With r2SCAN+D3(BJ), we obtain for the point defect V_Rh^× (site 1 of 2) in Rh3Pt [#139] (simulation box of 32 atoms) an electronic density of states near the Fermi level (within about 0.4 eV) of 1.436 states/eV per atom.